DFT results

crystal & symmetry & system & functional & result \\
\hline
famatinite Cu₃SbS₄ & - & +2% biaxial strain in the (001) plane & r2SCAN meta-GGA & strain normal to the (001) plane -2.608 % \\
Ca₂CdSnS₄ & P4/mmm & - & PET-OMAD-S (machine-learned potential) & bulk modulus 63 GPa \\
epsilon-tantalum(III) nitride & P-62m & +0.75% biaxial strain in the (10-10) plane & DFT-LDA & density of states within about 0.2 eV of the Fermi level 0.103 states/eV per atom \\
ordered In₀.₅Ga₀.₅S₀.₂₅Se₀.₇₅ & P3m1 & -1% biaxial strain in the (0001) plane & PET-OMat-S+D3(BJ) (machine-learned potential) & energy relative to the unstrained cell 1.591 meV/atom; mean in-plane stress, positive in tension -1.015 GPa \\
Cu3Au-type Pt₃Sn & - & at 4 GPa & DFT (PBE) & density of states within about 0.2 eV of the Fermi level 0.295 states/eV per atom; mean Fermi velocity 3.057 10⁵ m/s; Drude plasma energy (mean over directions) 2.299 eV; resistivity times mean free path, ρλ (mean over directions) 31.30 10⁻¹⁶ Ω m² \\
InGaCdO4 & R3m & - & PBE+D3(BJ) & mean electron mass 0.14 electron masses \\
YSc & P-6m2 & -0.75% uniaxial strain along [0001] & DFT (PBEsol) & density of states within about 0.2 eV of the Fermi level 1.865 states/eV per atom; mean Fermi velocity 2.674 10⁵ m/s; energy relative to the unstrained cell 0.296 meV/atom; uniaxial stress, positive in tension -0.643 GPa \\
Ga2AlN3 & Immm & +0.5% uniaxial strain along [001] & CHGNet 0.3.0 (machine-learned potential) & volume 9.4 Å³ per atom \\